r²SCAN run on amorphous Ga-Zn oxide (Ga:Zn = 1:5), Zn atom (neighbours O at 1.86, 1.91 and 1.91 Å; nearest metal Zn at 2.80 Å; 2.41 Å from the defect) at an O vacancy (charge +2; the missing O was bonded to 4 Zn; nearest metals Zn at 1.9 Å, Zn at 2.4 Å, Zn at 2.7 Å, Zn at 2.8 Å and Ga at 3.1 Å) (remark: not checked against measurements; a learned potential made the glass; includes a lasting rearrangement of the glass; without the cell's charged background, about 0.2 eV higher per unit of positive charge; with the core hole its sign may differ) finished: initial-state zinc 1s core-electron binding energy minus its mean value in the film without defects = 1.06 eV, Zn 1s binding energy shift in the initial-state approximation, relative to the same atom without the defect = 1.19 eV